Calculated properties

[harmonic transition-state theory on rev-vdW-DF2] surface reaction MoO(C₂H₅)F₃(ads) + H(ads) → MoOF₃(ads) + C₂H₆(ads) on Mo(110) (remark: this method missed its lab check on barriers): log₁₀(k1/s⁻¹), forward step, per site with θ = 1 for each adsorbed reactant, T = 200 °C = 1.7, log₁₀(k1/s⁻¹), forward step, per site with θ = 1 for each adsorbed reactant, T = 300 °C = 3.8, log₁₀(k1/s⁻¹), forward step, per site with θ = 1 for each adsorbed reactant, T = 400 °C = 5.3, log10 kb (s⁻¹ per site, unit coverages) at 300 °C = 3.3